Calculated properties

CaIrAs [Cmcm]; r2SCAN meta-GGA; minimum Ir–As interatomic distance: 2.57 Å; minimum Ca–As interatomic distance: 2.99 Å
CaAg2SiF8 [P2/m]; r2SCAN meta-GGA; average net Bader charge per Ag atom: 0.80 e; average net Bader charge per Ca atom: 1.71 e; average net Bader charge per Si atom: 3.41 e; average net Bader charge per F atom: -0.84 e